Calculated properties

[r2SCAN] amorphous InGaZnO4, Zn atom (bonded to 4 O; 2.79 Å from the defect) at interstitial H (charge -1; as H on metal; nearest metals Ga at 1.7 Å, Zn at 1.7 Å, Zn at 2.8 Å, Ga at 3.1 Å and Zn at 3.2 Å) (remark: not checked against measurements; a learned potential made the glass; usually not the lowest form at this charge; without the cell's charged background, about 0.2 eV higher per unit of positive charge; with the core hole its sign may differ): initial-state Zn 1s core-level binding energy shift relative to the Zn average in the defect-free film = -0.11 eV, initial-state chemical shift of the Zn 1s XPS binding energy from the same atom's defect-free value = -0.01 eV